DFT results

monoclinic Sc5SiSe5(010) slab [C2/m, #12], terminated by Sc5SiSe5 over Sc5SiSe5; r²SCAN; surface energy 0.54 J/m2
hexagonal La2O2S [P-3m1], neutral La vacancy, La-rich; r²SCAN; unrelaxed formation energy 14.07 eV; change of net moment 1 μB